Ni5 O19 Sr10 (C2/m)
functional: r²SCAN
modulus of rigidity: 67 GPa
Young's modulus: 169 GPa

BaSrAl2Ge2N6 (P21)
functional: DD-RSH-CAM
calculated DD-RSH-CAM band gap: 4.73 eV

TaW2Ga2B4 (Immm)
functional: r²SCAN
modulus of rigidity: 171 GPa
Young's modulus: 423 GPa

Pt1 Te2 (Pnnm)
functional: r²SCAN
crystallographic density D<sub>x</sub>: 9.57 g cm⁻³
energy relative to competing phases: 186 meV/atom
cohesive energy of the solid: 3.65 eV/atom
total density of states (TDOS) at E<sub>F</sub>: 0.70 per eV per atom
lab value: Pt1 Te2 (moncheite, P-3m1): density 10.16 g/cm³

Mo1 O13 Ti4 Zr1 (C2/m)
functional: r²SCAN+rVV10
formation energy from the elements: -3.13 eV/atom

Be17 Ce2 (R-3m)
functional: r²SCAN
crystallographic density D<sub>x</sub>: 3.58 g cm⁻³
energy relative to competing phases: 82 meV/atom
cohesive energy of the solid: 3.89 eV/atom
total density of states (TDOS) at E<sub>F</sub>: 0.31 per eV per atom

As5 Be1 Ga4 Li1 (I-4)
functional: HSEsol
formation energy from the elements: -0.45 eV/atom

Hf2 N4 Zr1(211) surface (I-42d)
functional: r²SCAN
remark: may be polar
specific surface energy: 2.15 J/m²

ordered Na<sub>0.5</sub>Li<sub>1.5</sub>Mo<sub>3</sub>Se<sub>4</sub> (P1)
functional: r²SCAN
crystallographic density D<sub>x</sub>: 6.00 g cm⁻³
cohesive energy of the solid: 4.21 eV/atom

Hf16Ni31HgAl16 (I-4m2)
functional: r²SCAN
magnetic moment per atom: 0.00 μB/atom

As1 In1 (Pbam)
functional: r²SCAN
B<sub>0</sub>: 54 GPa
lab value: As1 In1 (cubic, F-43m): bulk modulus 58 GPa

In1 Se3 Si1 (R-3)
functional: r²SCAN+rVV10
formation energy from the elements: -0.61 eV/atom

S15 Zn16 (I-43m)
functional: r²SCAN
ionisation energy of a hydrogen-like donor: 47.2 meV
donor Bohr radius: 10.8 angstrom
total (electronic + ionic) dielectric constant ε<sub>0</sub> for screening of a point charge: 14.9

Ag1 Cl4 Nd1 (I4<sub>1</sub>/a)
functional: r²SCAN+rVV10
formation energy from the elements: -2.03 eV/atom

Au1 Ca7 O16 Sr8 (C2/m)
functional: r²SCAN0
average volume per atom: 15.5 A^3/atom

Co2 Pd1 (I4/mmm)
functional: r²SCAN
average volume per atom: 12.3 A^3/atom

ordered Hg<sub>0.5</sub>Cd<sub>0.5</sub>P<sub>2</sub> (Pc)
functional: r²SCAN+rVV10
magnetic moment per atom: 0.00 μB/atom

Hf1 Rb2 S5 Zn2 (Cmcm), elements: metals
functional: r²SCAN
lowest antisite pair formation energy: 1.29 eV

C1 Fe3 Ga1 (R-3m)
functional: r²SCAN
modulus of rigidity: 79 GPa
Young's modulus: 203 GPa

Ag1 Al1 As4 Si2 (I-4)
functional: HSE06
calculated direct band gap: 1.44 eV
crystallographic density D<sub>x</sub>: 4.57 g cm⁻³

Co1 N2 Si1 (I-42d)
functional: HSE06+D3
calculated VBM–CBM gap: 3.19 eV

In10 Mg1 S6 Se10 (R3m)
functional: r²SCAN
ion-clamped dielectric constant (r²SCAN): 7.54

Au2 Nb1 (P6/mmm)
functional: BEEF-vdW
crystallographic density D<sub>x</sub>: 15.05 g cm⁻³
energy relative to competing phases: 25 meV/atom
total density of states (TDOS) at E<sub>F</sub>: 0.31 per eV per atom

K1 Nb1 Te2(11-20) surface (P6<sub>3</sub>/mmc)
functional: r²SCAN
ionization energy: 3.64 eV